First-principles data

At the r2SCAN+rVV10 level, the (001) surface plane of hafnium dodecaboride (Fm-3m) (d_slab = 7.3 Å) (remark: doubtful) shows an electron work function of 5.54 eV.